Ta2NbMn9 [P1] | r2SCAN | mean atomic volume: 14.1 Å^3/atom
Sr2IrPd3Sn4 [P-4m2] | r2SCAN | mean atomic volume: 22.9 Å^3/atom